First-principles data

[r2SCAN meta-GGA] Ba4PbZr3O12 (No. 229): average Ba Bader charge = 1.59 e, average Pb Bader charge = 2.17 e, average Zr Bader charge = 2.64 e, average O Bader charge = -1.37 e
[r2SCAN meta-GGA] Sr2Pt3CuSb4 (No. 115): average Sr Bader charge = 1.45 e, average Pt Bader charge = -1.14 e, average Cu Bader charge = -0.03 e, average Sb Bader charge = 0.14 e
[r2SCAN+rVV10] Sr2NiSi (R3m): average Sr Bader charge = 0.91 e, average Ni Bader charge = -0.88 e, average Si Bader charge = -0.94 e
[r2SCAN+rVV10] C12H16O2 (No. 2): average C Bader charge = 0.16 e, average H Bader charge = 0.03 e, average O Bader charge = -1.22 e
[r2SCAN meta-GGA] Ti4CrC5 (No. 166): average Ti Bader charge = 1.79 e, average Cr Bader charge = 1.40 e, average C Bader charge = -1.71 e
[r2SCAN meta-GGA] Na3OsO5 (No. 152): average Na Bader charge = 0.89 e, average Os Bader charge = 2.64 e, average O Bader charge = -1.06 e
[r2SCAN+rVV10] C19H16F4O (No. 2): average C Bader charge = 0.18 e, average H Bader charge = 0.03 e, average O Bader charge = -1.14 e, average F Bader charge = -0.68 e
[r2SCAN meta-GGA] YGe2TaO8 (No. 119): average Y Bader charge = 2.30 e, average Ge Bader charge = 2.46 e, average Ta Bader charge = 3.11 e, average O Bader charge = -1.29 e
[r2SCAN+U] Fe2PaTiO6 (P1): average Fe Bader charge = 1.45 e, average Pa Bader charge = 2.91 e, average Ti Bader charge = 2.09 e, average O Bader charge = -1.32 e
[r2SCAN+rVV10] C12H16O6 (No. 2): average C Bader charge = 0.51 e, average H Bader charge = 0.06 e, average O Bader charge = -1.18 e
[r2SCAN+rVV10] Tl3UGe2Se6 (No. 12): average Tl Bader charge = 0.54 e, average U Bader charge = 1.94 e, average Ge Bader charge = 0.77 e, average Se Bader charge = -0.85 e
[r2SCAN meta-GGA] Sc4PdGa12 (No. 229): average Sc Bader charge = 1.47 e, average Pd Bader charge = -0.93 e, average Ga Bader charge = -0.41 e
[r2SCAN+rVV10] C12H18O7 (No. 2): average C Bader charge = 0.62 e, average H Bader charge = 0.05 e, average O Bader charge = -1.19 e
[r2SCAN meta-GGA] TlAl(SO4)2 (No. 164): average Tl Bader charge = 0.90 e, average Al Bader charge = 2.65 e, average S Bader charge = 4.18 e, average O Bader charge = -1.49 e
[r2SCAN meta-GGA] Co2Ni3 (No. 139): average Co Bader charge = 0.15 e, average Ni Bader charge = -0.10 e
[r2SCAN meta-GGA] Ca2AgN (No. 160): average Ca Bader charge = 1.38 e, average Ag Bader charge = -0.78 e, average N Bader charge = -1.98 e